A Zn atom (bonded to 4 O; to 5 O without the defect; 2.50 Å from the defect) at an O vacancy (charge 0; the missing O was bonded to 1 In, 1 Ga and 2 Zn; nearest metals Ga at 1.8 Å, In at 2.3 Å, Zn at 2.5 Å, Zn at 2.5 Å and Zn at 3.2 Å) in amorphous InGaZnO4 (a-InGaZnO4) was studied in r²SCAN (remark: such values missed their lab check; a learned potential made the glass), where its ⁶⁷Zn quadrupolar coupling constant C_Q equals 26.4 MHz and its EFG asymmetry parameter η equals 0.46.